Simulation summary

At the LAK level, ordered Si0.5Ge0.5 in P-6m2, #187 shows an E − EZB of 7.15 meV atom⁻¹.